Computed values

With DFT-PBE, we obtain for a (11-20) slab of ZrTiCS (space group R3m) (d<sub>slab</sub> = 8.4 Å) a mean distance to the nearest neighbour of 2.218 Å, a distance between the film's outermost nuclei of 7.199 Å and a shortest distance between two atoms of 2.048 Å.
Calculations on a (010) slab of ordered Sc<sub>0.5</sub>Al<sub>0.5</sub>N (space group Cm) (d<sub>slab</sub> = 10.1 Å) with DFT-r2SCAN yield a mean distance to the nearest neighbour of 1.901 Å, a distance between the film's outermost nuclei of 8.688 Å and a shortest distance between two atoms of 1.802 Å.
With rev-vdW-DF2, we obtain for a 2D sheet of ordered Sn<sub>0.5</sub>Ge<sub>0.5</sub>Se<sub>0.5</sub>Te<sub>0.5</sub> (space group Pmc2<sub>1</sub>) (1-layer-thick film) a mean distance to the nearest neighbour of 2.717 Å, a height between the outermost atoms of 2.761 Å, a lattice constant a of 4.205 Å and a lattice constant b of 4.668 Å.
With DFT-PBEsol, we obtain for a (11-20) slab of L11 PtPd (d<sub>slab</sub> = 6.9 Å) a mean distance to the nearest neighbour of 2.637 Å, a distance between the film's outermost nuclei of 5.403 Å and a shortest distance between two atoms of 2.573 Å.
Calculations on the (11-20) surface of Ga2PSb (space group R3m) (6.2 Å film) with DFT-PBE yield a mean distance to the nearest neighbour of 2.451 Å, a distance between the film's outermost nuclei of 4.947 Å and a shortest distance between two atoms of 2.348 Å.
Calculations on a (11-20) slab of ordered InP<sub>0.5</sub>As<sub>0.5</sub> (space group P3m1) (d<sub>slab</sub> = 8.6 Å) with DFT-PBE yield a mean distance to the nearest neighbour of 2.576 Å, a distance between the film's outermost nuclei of 7.096 Å and a shortest distance between two atoms of 2.525 Å.
Calculations on a sheet of Pt2Pd2Se4TeS3 with DFT-r2SCAN yield a mean distance to the nearest neighbour of 2.326 Å, a height between the outermost atoms of 1.886 Å, a lattice constant a of 8.041 Å, a lattice constant b of 8.084 Å, a mean distance from S to its 3 nearest neighbours of 2.308 Å and a mean distance from Te to its 3 nearest neighbours of 2.569 Å.
With DFT-PBEsol, we obtain for a (001) slab of Pd<sub>2</sub>Au (space group Cmcm) (d<sub>slab</sub> = 5.9 Å) a mean distance to the nearest neighbour of 2.746 Å, a distance between the film's outermost nuclei of 4.043 Å and a shortest distance between two atoms of 2.726 Å.
Calculations on a (010) slab of monoclinic Ba<sub>2</sub>BiTaO<sub>6</sub> (d<sub>slab</sub> = 9.0 Å) with DFT-PBEsol yield a mean distance to the nearest neighbour of 2.132 Å, a distance between the film's outermost nuclei of 8.423 Å and a shortest distance between two atoms of 1.860 Å.
With DFT-PBE, we obtain for a (110) slab of MgLiBi (space group F-43m) (d<sub>slab</sub> = 11.6 Å) (remark: doubtful: the cells may differ in a second way, such as a distortion that only some of them made, so their differences needn't come from the stated change) a mean distance to the nearest neighbour of 2.860 Å, a distance between the film's outermost nuclei of 10.37 Å and a shortest distance between two atoms of 2.702 Å.
Calculations on a (11-20) slab of AuAg (space group R-3m) (d<sub>slab</sub> = 5.8 Å) with DFT-PBE yield a mean distance to the nearest neighbour of 2.808 Å, a distance between the film's outermost nuclei of 4.318 Å and a shortest distance between two atoms of 2.790 Å.
Calculations on a (010) slab of CSi<sub>7</sub> (space group Cm) (d<sub>slab</sub> = 3.6 Å) with DFT-PBEsol yield a mean distance to the nearest neighbour of 2.040 Å, a distance between the film's outermost nuclei of 2.993 Å and a shortest distance between two atoms of 1.788 Å.
With DFT-PBE, we obtain for a (100) slab of NbWSi<sub>4</sub> (space group C2/m) (d<sub>slab</sub> = 4.0 Å) a mean distance to the nearest neighbour of 2.533 Å, a distance between the film's outermost nuclei of 2.490 Å and a shortest distance between two atoms of 2.489 Å.
With DFT-PBE, we obtain for a (11-20) slab of ordered InP<sub>0.8</sub>As<sub>0.2</sub> (space group R3m) (d<sub>slab</sub> = 4.2 Å) a mean distance to the nearest neighbour of 2.526 Å, a distance between the film's outermost nuclei of 2.893 Å and a shortest distance between two atoms of 2.510 Å.
Calculations on a (010) slab of NaHfGa<sub>8</sub> (space group C2/m) (d<sub>slab</sub> = 4.5 Å) with DFT-PBEsol yield a mean distance to the nearest neighbour of 2.750 Å, a distance between the film's outermost nuclei of 3.816 Å and a shortest distance between two atoms of 2.658 Å.
Calculations on a (11-20) slab of ordered LiTa<sub>0.5</sub>Nb<sub>0.5</sub>O<sub>3</sub> (space group R-3) (d<sub>slab</sub> = 10.3 Å) with DFT-PBEsol yield a mean distance to the nearest neighbour of 1.889 Å, a distance between the film's outermost nuclei of 9.748 Å and a shortest distance between two atoms of 1.768 Å.